First-principles data

1. GdPdSn [P-62m], on the lattice of GdPdAl: GGA-PBEsol second-order elastic constant C13 122.8 GPa, second-order elastic constant C33 196.5 GPa, second-order elastic constant C44 76.41 GPa, maximum local spin moment 7.004 μB, polycrystalline Poisson's ratio ν (Hill average) 0.318, aggregate compressional wave velocity VP 4.677 km s⁻¹
2. Na2SrSiSe4 [#121]: MVS effective mass of electrons 0.46 m₀
3. La4Pd3Rh [#2], P1-ordered, unlike-pair fraction 25%: HSE (remark: doubtful: it includes the strain energy of another functional's geometry) energy relative to the Cm ordering -4.713 meV per atom
4. PtAgF6 [#148], starting from the P-1 structure: SevenNet-l3i5 (machine-learned potential) atomic volume 15.3 A^3/atom
5. Cu3VO4 [I-42m]: MACE-MPA-0 (machine-learned potential) atomic volume 12.2 A^3/atom
6. Mg2TiCd [#123]: GGA-PBEsol atomic volume 19.2 A^3/atom
7. Li4HF3 [#221], -0.75% uniaxial strain parallel to [111]: GGA-PBEsol atomic volume 8.0 A^3/atom
8. Ac2CrAlO6 [#123]: GGA-PBEsol (remark: not the ground state) Debye characteristic temperature from elastic data 542.0 K
9. MgHgZn2Te4 [Amm2], +2% biaxial strain in the (010) plane: HSE first-shell Mg bond distance (max.) 2.820 angstrom, strain perpendicular to the (010) plane -1.488 %
10. ordered PtSe0.125S0.875 [#1], -0.8% uniaxial strain parallel to [010]: GGA-PBEsol strain energy 0.432 meV per atom, uniaxial stress σ (positive in tension) -0.962 GPa
11. Pt5Ag [#189]: HSE atomic volume 15.5 A^3/atom
12. NbW2Mo3Co7 [#160], biaxially strained by -2.4% in the (0001) plane: r²SCAN lattice parameter a 4.649 angstrom, lattice parameter c 26.30 angstrom, calculated density 11.75 g/cm³, mean nearest-neighbour distance 2.468 angstrom, shortest bond length from Mo to its first coordination sphere 2.684 angstrom, first-shell Mo bond distance (max.) 3.008 angstrom
13. FeCo2Al3 [#139], I4/mmm-ordered, unlike-pair fraction 56%: GGA-PBEsol atomic volume 11.3 A^3/atom
14. Ba2SrBr6 [#189]: HSE second-order elastic constant C33 42.55 GPa, second-order elastic constant C44 15.60 GPa, polycrystalline Poisson's ratio ν (Hill average) 0.316, aggregate compressional wave velocity VP 3.163 km s⁻¹, S-wave velocity of the polycrystalline material 1.640 km s⁻¹, Debye characteristic temperature from elastic data 170.8 K
15. NbRu3 [#139], -1.2% uniaxial strain parallel to [001]: optB88-vdW theoretical band gap 0.00 eV; vs expt.: unstrained NbRu3 (phase not stated): band gap = 0 eV (a metal, no gap)
16. C34H24Te2 [C2/c]: r2SCAN+D3(BJ) atomic volume 10.2 A^3/atom